DFT results

[r2SCAN] rock-salt InP in Fm-3m, B interstitial defect (B_i): volume that one added B atom takes up = 15.4 Å³, change of the cell's net moment with one B atom added = 0.00 μB
[r2SCAN] Cu3Pt5 in R-3m, B interstitial defect (B_i): volume that one added B atom takes up = 9.9 Å³, change of the cell's net moment with one B atom added = 0.00 μB